First-principles data

Cu_W in orthorhombic tungsten diphosphide (Cmc2₁) (on 1 of 12 sublattice sites) was studied in r2SCAN, where its average DOS within approximately ±0.4 eV of the Fermi level equals 0.194 states/eV per atom.
Sb_Sn in a sheet of GeSe₄Sn (25% Sb substitution) was studied in r2SCAN+SOC, where its average DOS within approximately ±0.4 eV of the Fermi level equals 0.184 states/eV per atom.